Calculated properties

Crystal	Symmetry	System	Method	Remark	Result
cuprite (Cu2O)	-	H at an interstitial site, spin-polarized, total moment 0 μB at charge state +1 and 1 μB at charge state 0, not the lowest-energy structure but a metastable one at charge state +1	HSE06 + one-dimensional multiphonon theory	other routes probably dominate; depends on where the coupling is taken; such values missed their lab check badly, and real capture can be far faster	direct multiphonon capture cross-section at 300 K (hole capture at charge 0) 1.4e-18 cm²; direct multiphonon capture cross-section at 150 K (hole capture at charge 0) 8.4e-19 cm²; direct multiphonon capture cross-section at 450 K (hole capture at charge 0) 2.2e-18 cm²; direct multiphonon capture coefficient at 300 K (hole capture at charge 0) 1.2e-11 cm³/s; activation energy of the capture cross-section near 300 K (hole capture at charge 0) 0.03 eV
ZrSiO4	I41/amd	Zr vacancy, μ_tot(q = +2) = 2 μB, μ_tot(q = +1) = 1 μB	HSE06 + one-dimensional multiphonon theory	the carrier changes its orbital on the way; a real capture probably passes through an excited state; from an extrapolated curve; depends on where the coupling is taken; such values missed their lab check badly, and real capture can be far faster	direct multiphonon capture cross-section at 300 K (hole capture at charge +1) 1.2e-18 cm²; direct multiphonon capture cross-section at 150 K (hole capture at charge +1) 8.9e-20 cm²; direct multiphonon capture cross-section at 450 K (hole capture at charge +1) 3.8e-18 cm²; direct multiphonon capture coefficient at 300 K (hole capture at charge +1) 6.9e-12 cm³/s; activation energy of the capture cross-section near 300 K (hole capture at charge +1) 0.08 eV
alpha-Al2O3	R-3c	complex of an O vacancy and N at the O position, spin-polarized, total moment 1 μB at charge state +2 and 0 μB at charge state +1, not the lowest-energy structure but a metastable one at charge state +2	HSE06 + one-dimensional multiphonon theory	such values missed their lab check badly, and real capture can be far faster	direct multiphonon capture cross-section at 300 K (hole capture at charge +1) 1.2e-17 cm²; direct multiphonon capture cross-section at 150 K (hole capture at charge +1) 1.6e-18 cm²; direct multiphonon capture cross-section at 450 K (hole capture at charge +1) 2.8e-17 cm²; direct multiphonon capture coefficient at 300 K (hole capture at charge +1) 9.2e-11 cm³/s; activation energy of the capture cross-section near 300 K (hole capture at charge +1) 0.06 eV
C-type Y2O3	-	Sb at the Y position, Y sublattice position coordinated by 6 O atoms, mean separation 2.28 Å, total spin magnetization 0 μB (charge state +2), 1 μB (charge state +1)	r2SCAN + one-dimensional multiphonon theory with HSE06 coupling	one charge is never the lowest (negative U); from an extrapolated curve; near or past the s-wave limit, so it only shows fast capture; such values missed their lab check badly, and real capture can be far faster	direct multiphonon capture cross-section at 300 K (electron capture at charge +2) 2.4e-13 cm²
4H-SiC	P63mc	complex of a Si vacancy and Ge at the Si position, at two h-type Si lattice sites, spin moment 2 μB in the 0 charge state and 3 μB in the -1 charge state, the 0 state being metastable rather than the lowest-energy form	DD-r2SCAN + one-dimensional multiphonon theory with HSE06 coupling	the same atoms are lower as another defect; may be a broken-symmetry spin state; the pair isn't bound at some charges; other routes probably dominate; such values missed their lab check badly, and real capture can be far faster	direct multiphonon capture cross-section at 300 K (hole capture at charge -1) 9.3e-21 cm²
diamond cubic Si	Fd-3m	In on Si's site next to interstitial O, net spin 1 μB at charge 0 and 0 μB at charge -1	HISS + one-dimensional multiphonon theory with HSE06 coupling	the pair isn't bound at some charges; one vibration describes it poorly; from an extrapolated curve; near or past the s-wave limit, so it only shows fast capture; such values missed their lab check badly, and real capture can be far faster	direct multiphonon capture cross-section at 300 K (hole capture at charge -1) 3.5e-14 cm²
wurtzite GaN	P63mc	complex of Li at the Ga position and B at the Ga position, spin-polarized, total moment 1 μB at charge state +1 and 0 μB at charge state 0, not the lowest-energy structure but a metastable one at charge state +1	HSE06 + one-dimensional multiphonon theory	the same atoms are lower as another defect; from an extrapolated curve; such values missed their lab check badly, and real capture can be far faster	direct multiphonon capture cross-section at 300 K (hole capture at charge 0) 7.3e-16 cm²; direct multiphonon capture cross-section at 150 K (hole capture at charge 0) 9.8e-16 cm²; direct multiphonon capture cross-section at 450 K (hole capture at charge 0) 6.3e-16 cm²; direct multiphonon capture coefficient at 300 K (hole capture at charge 0) 7.4e-09 cm³/s; activation energy of the capture cross-section near 300 K (hole capture at charge 0) -0.01 eV
tetragonal TiSrO3	I4/mcm	Ir at the Ti position, μ_tot(q = 0) = 1 μB, μ_tot(q = -1) = 0 μB	HISS + one-dimensional multiphonon theory with HSE06 coupling	depends on the cell's size; may include a distortion of the host itself; from an extrapolated curve; other routes probably dominate; such values missed their lab check badly, and real capture can be far faster	direct multiphonon capture cross-section at 300 K (hole capture at charge -1) 1.4e-20 cm²